subsurface interstitial P under the Si-terminated CoSi2(111) surface, 2.0 P atoms/nm², most stable site up to 2.58 Å deep by rev-vdW-DF2 (remark: metastable, as a structure with a displaced host atom lies over 1 eV lower) -> maximal displacement magnitude among host atoms 0.53 Å, elastic energy of the host crystal 1.52 eV